Computed values

Calculations on (111) cleavage through a layer of substitutional W on Al sites in aluminium (Al) (Fm-3m) (3.63 W per nm² or 1 per 4 primitive cells of the plane, neutral cell, cut between atomic planes 2.30 Å apart) with PBEsol on rescaled r²SCAN geometries (remark: the same calculation in r2SCAN missed its lab check) yield a segregation energy per W atom from the bulk to the relaxed fracture surface (negative for an embrittler) of 0.67 eV and a relative change in relaxed work of separation with respect to the pure crystal of 19.8 %.